First-principles data

At the r²SCAN level, an extra S atom at the dangling bond of a C atom bound to three Si atoms near the interface of SiO$_2$ on the (0001) and (000-1) faces of 4H-SiC (1.0 Å inside 4H-SiC from interface 2, SiO$_2$/4H-SiC on the (000$\bar{1}$) C face) (remark: one site in one model; the site was built around H, so may be tight; a lower structure may be missing; not checked against measurements) shows a passivation reaction energy (negative if exothermic) exchanging atoms with orthorhombic S8 (Fermi level at mid-gap of 4H-SiC) of 1.01 eV and a passivation reaction energy (negative if exothermic) from H2S, releasing H2 (Fermi level at mid-gap of 4H-SiC) of 1.29 eV.